Computed values

According to DFT-r2SCAN, potassium difluorophosphate(2 1 0) surface [Pnma, orthorhombic] has a γ_surf of 0.13 J/m^2.